{"compound": "InGaZnO4", "space_group": "P2/m", "system": "Sn on Ga's site next to W on In's site, with its cations ordered, on the In site with 6 O neighbours at a mean 2.19 Å, net spin 1 μB at charge +3 and 2 μB at charge +2", "method": "DFT-HSE06", "remark": "the same atoms are lower as another defect; the pair isn't bound at some charges", "mass-weighted displacement ΔQ between the charge states (+3/+2) [amu^½ Å]": 2.56, "largest displacement of an atom between the charge states (+3/+2) [Å]": 0.12}
{"compound": "GaN", "system": "As_N-V_N associate, μ_tot(q = +3) = 0 μB, μ_tot(q = +2) = 1 μB, q = +2 in a metastable atomic configuration", "method": "HISS", "remark": "one charge is never the lowest (negative U)", "mass-weighted displacement ΔQ between the charge states (+3/+2) [amu^½ Å]": 4.09, "largest displacement of an atom between the charge states (+3/+2) [Å]": 0.29}
{"compound": "monoclinic HfO2", "space_group": "P2_1/c, #14", "system": "Nb_Hf-Si_Hf associate, μ_tot(q = -1) = 2 μB, μ_tot(q = -2) = 1 μB, q = -1 in a metastable atomic configuration", "method": "DD-r²SCAN", "remark": "may be a broken-symmetry spin state", "mass-weighted displacement ΔQ between the charge states (-1/-2) [amu^½ Å]": 1.47, "largest displacement of an atom between the charge states (-1/-2) [Å]": 0.13}
{"compound": "4H-SiC", "space_group": "P63mc", "system": "P on Si's site next to a vacancy of Si, on the hexagonal site of Si and the quasi-cubic site of Si, net spin 3 μB at charge 0 and 2 μB at charge -1, in a metastable form at charge -1", "method": "DD-r²SCAN", "remark": "the spin is unsure", "mass-weighted displacement ΔQ between the charge states (0/-1) [amu^½ Å]": 0.77, "largest displacement of an atom between the charge states (0/-1) [Å]": 0.09}
{"compound": "bixbyite In2O3", "space_group": "Ia-3, #206", "system": "As_O center, μ_tot(q = +3) = 0 μB, μ_tot(q = +2) = 1 μB, q = +3 in a metastable atomic configuration", "method": "DFT-r2SCAN", "remark": "it has rearranged away from the named sites; one charge is never the lowest (negative U)", "mass-weighted displacement ΔQ between the charge states (+3/+2) [amu^½ Å]": 6.72, "largest displacement of an atom between the charge states (+3/+2) [Å]": 1.00}
{"compound": "alpha-quartz SiO2", "space_group": "P3221", "system": "P on Si's site next to interstitial H, net spin 0 μB at charge +2 and 1 μB at charge +1", "method": "DFT-HSE06", "remark": "it has rearranged away from the named sites; one charge is never the lowest (negative U); the pair isn't bound at some charges", "mass-weighted displacement ΔQ between the charge states (+2/+1) [amu^½ Å]": 7.25, "largest displacement of an atom between the charge states (+2/+1) [Å]": 1.05}
{"compound": "zinc-blende BN", "system": "B_i center, total magnetic moment 1 μB for q = +2 and 0 μB for q = +1", "method": "DD-r²SCAN", "remark": "one charge is never the lowest (negative U)", "mass-weighted displacement ΔQ between the charge states (+2/+1) [amu^½ Å]": 3.97, "largest displacement of an atom between the charge states (+2/+1) [Å]": 0.88}
{"compound": "monoclinic Ga2O3", "system": "Zn_Ga center, 4-coordinate Ga site, mean Ga–O bond length 1.84 Å, spin-only moments 2 μB (charge +1) and 1 μB (charge 0), charge 0 in a higher-lying local minimum", "method": "HISS", "mass-weighted displacement ΔQ between the charge states (+1/0) [amu^½ Å]": 2.80, "largest displacement of an atom between the charge states (+1/0) [Å]": 0.19}
{"compound": "InP", "system": "In_i center, total magnetic moment 0 μB for q = +3 and 1 μB for q = +2", "method": "DFT-HSE06", "mass-weighted displacement ΔQ between the charge states (+3/+2) [amu^½ Å]": 1.41, "largest displacement of an atom between the charge states (+3/+2) [Å]": 0.06}
{"compound": "diamond cubic Si", "space_group": "Fd-3m", "system": "N on Si's site next to Zn on Si's site, net spin 1 μB at charge 0 and 0 μB at charge -1", "method": "DFT-HSE06", "mass-weighted displacement ΔQ between the charge states (0/-1) [amu^½ Å]": 3.06, "largest displacement of an atom between the charge states (0/-1) [Å]": 0.34}
{"compound": "theta-Al2O3", "space_group": "C2/m, #12", "system": "V_Al center, 4-coordinate Al site, mean Al–O bond length 1.77 Å, spin-only moments 2 μB (charge -1) and 1 μB (charge -2), charge -1 in a higher-lying local minimum", "method": "DFT-r2SCAN", "mass-weighted displacement ΔQ between the charge states (-1/-2) [amu^½ Å]": 1.13, "largest displacement of an atom between the charge states (-1/-2) [Å]": 0.09}
{"compound": "HfZrO4", "space_group": "Pc", "system": "Ta on Hf's site next to interstitial H, net spin 1 μB at charge -1 and 0 μB at charge -2, in a metastable form at charge -2", "method": "DFT-r2SCAN", "mass-weighted displacement ΔQ between the charge states (-1/-2) [amu^½ Å]": 4.54, "largest displacement of an atom between the charge states (-1/-2) [Å]": 0.27}
{"compound": "AlN", "system": "Zn_Al-V_Al associate, μ_tot(q = -2) = 2 μB, μ_tot(q = -3) = 1 μB, q = -3 in a metastable atomic configuration", "method": "HISS", "remark": "the pair isn't bound at some charges", "mass-weighted displacement ΔQ between the charge states (-2/-3) [amu^½ Å]": 1.16, "largest displacement of an atom between the charge states (-2/-3) [Å]": 0.13}